DFT results

monoclinic ZrO2 (P21/c), Hf on Zr's site next to interstitial O, charge +1, spin 1/2, about C1 symmetry, nucleus: Zr with 8 O at 2.07 to 2.58 Å, 2.58 Å from the atom with the most spin by DD-PBE0 on HSE06 geometries (remark: this charge is never the stable one; the isotropic part lacks core polarization) → axial ⁹¹Zr hyperfine coupling b (A∥ = a + 2b) 0.09 MHz